Calculated properties

r²SCAN predicts that Y5PS5 [C2/m] has an interband imaginary permittivity ε″ at 0.5 eV of 1.9, an interband imaginary permittivity ε″ at 0.75 eV of 2.2, an interband imaginary permittivity ε″ at 1 eV of 6.1, an interband imaginary permittivity ε″ at 1.25 eV of 5.0, an interband imaginary permittivity ε″ at 1.5 eV of 2.5 and an interband imaginary permittivity ε″ at 2 eV of 0.82.
r2SCAN+rVV10 predicts that trigonal BaLaCu<sub>2</sub>Sb<sub>2</sub> [P-3m1] has a mean Bader effective charge Q<sub>B</sub> of Ba of 1.28 e, a mean Bader effective charge Q<sub>B</sub> of La of 1.49 e, a mean Bader effective charge Q<sub>B</sub> of Cu of -0.36 e and a mean Bader effective charge Q<sub>B</sub> of Sb of -1.03 e.
r²SCAN gives monoclinic Ti<sub>4</sub>TaFe [C2/m] a cell volume per atom of 15.8 A^3/atom.
r2SCAN+rVV10 predicts that monoclinic Cd<sub>2</sub>PtI<sub>8</sub> [C2/m] has a mean Bader effective charge Q<sub>B</sub> of Cd of 0.82 e, a mean Bader effective charge Q<sub>B</sub> of Pt of 0.10 e and a mean Bader effective charge Q<sub>B</sub> of I of -0.22 e.
r²SCAN gives Rh2PdSn4 [R-3m] a L* (CIELAB colour) of 76, a CIELAB red-green coordinate a* of 2, a b* value of -3 and a chroma in the CIE L*a*b* colour space of 4.
r2SCAN+U shifted to the HSE06 gap gives RbBaMnO4 [Pnma] a real part of the refractive index for E ∥ a at 589 nm of 1.95, an index of refraction for b-polarized light (589 nm) of 1.96 and a refractive index along the c axis at 589 nm of 1.95.
r2SCAN+rVV10 predicts that monoclinic Li<sub>2</sub>PbThSe<sub>4</sub> [P2/m] has a DOS effective mass m<sub>d</sub>* of the conduction band of 1.3 m₀, a N<sub>c</sub> at 300 K of 3.6e+19 cm⁻³, an energy distance from the lowest conduction band to the next of 0.46 eV, an effective mass of a hole (m*<sub>h</sub>) of 0.67 m₀, a hole DOS effective mass of 1.9 m₀ and an effective valence band density of states (300 K) of 6.6e+19 cm⁻³.
r2SCAN+rVV10 gives Ga7Te10 [R32] an elastic stiffness constant C<sub>11</sub> of 44.6 GPa, an elastic stiffness constant C<sub>12</sub> of 12.6 GPa, an elastic stiffness constant C<sub>13</sub> of 13.2 GPa, an elastic stiffness constant C<sub>33</sub> of 63.6 GPa, an elastic stiffness constant C<sub>44</sub> of 17.5 GPa and an elastic stiffness constant C<sub>14</sub> of -2.1 GPa.